Calculated properties

## Co5V2Ta(100) surface (space group I4/mmm), thickness t = 3.6 Å
r2SCAN results
calculated band gap: 0.00 eV

## NiPt2Co(110) surface (space group Pmm2), thickness t = 4.3 Å
HSEsol results
calculated band gap: 0.00 eV

## Cs2PbBrI3 (space group Immm), (100) surface, 8.8 Å film
r2SCAN results
calculated band gap: 2.20 eV

## Pd2SrSb2(100) surface (space group P4/nmm), thickness t = 9.3 Å
HSE06 results
calculated band gap: 0.00 eV
experiment: bulk Pd2SrSb2 (CaBe2Ge2 type, P4/nmm): band gap 0 eV (a metal, no gap)

## PbSn2TeO4Br2 (space group Amm2)
HSE06 results
calculated band gap: 2.14 eV

## PtCo2Ir(11-20) surface (space group R-3m), thickness t = 5.3 Å
HSE06 results
calculated band gap: 0.00 eV

## MoCs2OCl5(100) surface (space group I4mm), thickness t = 3.6 Å
HSE12s results
calculated band gap: 3.31 eV

## TiZr4N5(110) surface (space group I4/m), thickness t = 10.0 Å
HSE03 results
calculated band gap: 0.00 eV

## TaCuZn2, (110) film, about 8 Å thick, with Co for the outermost Cu
WC results
calculated band gap: 0.00 eV

## Sr2CN2F2(11-20) surface (space group P-3m1), thickness t = 6.0 Å
GAM results
calculated band gap: 2.42 eV

## FeRe4Si3 (space group I4/mcm)
r2SCAN+SOC results
calculated band gap: 0.00 eV

## RhSrBaH5 (space group Imm2)
HSE06 results
calculated band gap: 0.99 eV